| compound | symmetry | case | functional | remark | result |
|---|---|---|---|---|---|
| Pm3̄m RbAu (110) deposited on Fd3̄m Ge (110) | - | - | r2SCAN+rVV10 | - | work of separation (WoS) 1.08 J m-2; minimum atom–atom distance between film and substrate 2.52 Å; interfacial dipole -2.34 eV |
| I4̄2m Cu₂WS₄ (001) deposited on P6₃mc ZnO (112̄0) | - | - | r2SCAN+rVV10 | - | work of separation (WoS) 0.548 J m-2; minimum atom–atom distance between film and substrate 2.55 Å; interfacial dipole -1.02 eV |
| F4̄3m AlAs (110) deposited on P3̄m1 HfSe₂ (0001) | - | - | r2SCAN+rVV10 | - | work of separation (WoS) 0.217 J m-2; minimum atom–atom distance between film and substrate 3.39 Å; interfacial dipole -0.0554 eV |
| Fd3̄m LaPt₂ (111) deposited on P6₃/mmc InGaO₃ (0001) | - | - | r2SCAN+rVV10 | this method failed a lab check: work of separation | work of separation (WoS) 3.64 J m-2 |
| I-4 ZnGa2Te4(100) on Fm-3m PbS(100) | - | - | r2SCAN+rVV10 with HSE06 band edges | - | valence band offset Ev(ZnGa₂Te₄) − Ev(PbS) -1.29 eV; conduction band offset Ec(ZnGa₂Te₄) − Ec(PbS) -0.195 eV |
| CoSr/ZrO₂ | - | - | DFT-r2SCAN | a learned potential made the glass; this method failed a lab check: effective work function on HfO₂ | effective work function 3.53 eV |
| Pm3̄n Nb₃Au (100) deposited on P6₃/mmc Mg (101̄0) | - | - | r2SCAN+rVV10 | - | work of separation (WoS) 2.72 J m-2; minimum atom–atom distance between film and substrate 2.53 Å; contact potential Vc 0.945 eV |
| YTa₂N₄ | Pnma | - | DFT-r2SCAN | - | volume per atom 11.7 Å³ per atom |
| SrMg₅Si₂ | Immm | - | DFT-r2SCAN | - | magnetization M 0.00 Bohr magnetons per atom |
| P3̄m1 PdTe₂ (0001) deposited on P3₁21 BaZnO₂ (101̄0) | - | - | r2SCAN+rVV10 | this method failed a lab check: work of separation | work of separation (WoS) 0.699 J m-2 |
| P3̄m1 NiTe₂ (0001) deposited on P2₁3 OsSi (100) | - | - | r2SCAN+rVV10 | this method failed a lab check: work of separation | work of separation (WoS) 1.70 J m-2 |
| Ta3Ti on amorphous ZrO2 | - | - | DFT-r2SCAN | a learned potential made the glass | separated-electrode WF 3.75 eV; ideal work of separation with unrelaxed surfaces 4.04 J m-2 |
| I4̄ ZnIn₂Se₄ (100) deposited on Pbam PbZrO₃ (001) | - | - | r2SCAN+rVV10 | - | work of separation (WoS) 0.298 J m-2; minimum atom–atom distance between film and substrate 2.73 Å; interfacial dipole -0.0377 eV |
| LaSF | P4/nmm | - | r2SCAN+rVV10 | - | adhesion energy per unit area on Ag(001) calculated with r2SCAN+rVV10 0.91 J m-2; r2SCAN+rVV10 interfacial energy with Ag(001) 1.12 J m-2; Wad/W_coh with Ag(001) (r²SCAN+rVV10) 0.35 |
| ZrGeSb | P4/nmm | partner: Mg(0001), face: (0 0 1) | DFT-PBEsol | - | PBEsol-calculated adhesion work with the magnesium (0001) surface 1.58 J m-2; PBEsol-calculated adhesion-to-cohesion ratio for contact with magnesium (0001) 1.26; specific interfacial energy with the (0001) face of magnesium using the PBEsol functional 0.04 J m-2 |
| Fm3̄m Au (110) deposited on I4̄2d CdSiAs₂ (101) | - | - | r2SCAN+rVV10 with HSE06 band edges | this method failed a lab check: a barrier's change between two metals on one substrate | barrier height ΦBn 0.981 eV; barrier height ΦBp 0.472 eV |